When phosphorus substituted on an Si site at the coincidence interface of tetragonal MoSi₂(110) with TiN(001) (one impurity atom per 1.06 nm², near-coincidence match of 6:12 surface cells, in-plane rotation 1.7°, misfit accommodated by straining TiN 2.7% and -3.8%) is calculated with r²SCAN (remark: not checked against measurements; an idealized interface, with no sites tried inside the TiN), the segregation energy from a substitutional site in bulk MoSi2 (negative if bound) (most stable site) is -0.66 eV.

When Co substituting for Mo at the (211) twin boundary in C11b MoSi2 (one solute atom per 0.85 nm²) is calculated with RPBE (remark: not checked against measurements), the segregation energy from a substitutional site in bulk MoSi2 (negative if bound) (most stable site) is -0.88 eV.

When Sb substituting for Si at the coincidence interface of tetragonal MoSi₂(110) with Ru(0001) (replacing one Si atom 1.2 Å from the interface, one solute per 1.24 nm², 7:19 commensurate surface cells, twist angle 4.2°, in-plane strains of 1.6% and 1.3% in Ru) is calculated with r²SCAN (remark: not checked against measurements; an idealized interface, with no sites tried inside the Ru), the segregation energy from a substitutional site in bulk MoSi2 (negative if bound) is -0.35 eV.

When P substituting for Si at the coincidence interface of tetragonal MoSi₂(110) with Ta-terminated WC-type TaN(0001) (most open Si site substituted (one solute per 0.71 nm²), 4:9 commensurate cells, misorientation 0.1°, TaN strains 2.8% and 2.5%) is calculated with r²SCAN (remark: not checked against measurements; an idealized interface, with no sites tried inside the TaN), the segregation energy from a substitutional site in bulk MoSi2 (negative if bound) is 0.15 eV.